Hf2S3Se5Te2 (P1, triclinic) / SevenNet-l3i5+D3(BJ) (machine-learned potential) / formation energy per atom: -0.75 eV atom⁻¹